DFT results

formula; space group; case; theory; remark; result
(110)-oriented Mg₂HfO₄ surface; C2/m; 12.6 Å film; LDA; doubtful: it includes the strain energy of another functional's geometry; surface energy 1.66 J m-2
(110)-oriented Sc₂TiAs₃ surface; I4/mmm; 10.6 Å film; LDA (VWN); -; N(E) within ~0.2 eV of E_F 0.405 states/eV per atom